DFT results

r2SCAN ΔSCF on r2SCAN+rVV10 geometries gives a surface Ga atom (bonded to 4 O, and to Cl of the adsorbate; 1.9 Å below the adsorbate-free surface's top heavy atom) beside intact adsorbed BCl3 on clean amorphous InGaZnO$_{4}$ (coverage = 0.86/nm2) (remark: its lab check passed, but had no case like this; one small patch, and a learned potential made the glass; partly dissociated, with a bond stretched by over 18%; at best metastable, as a reacted form is lower) a Ga 2p3/2 BE shift from the substrate signal of 0.61 eV, an initial-state term of ΔE$_{B}$(Ga 2p3/2) relative to the substrate line of 0.40 eV and a core-hole screening contribution to the Ga 2p3/2 BE shift relative to the substrate signal of 0.21 eV.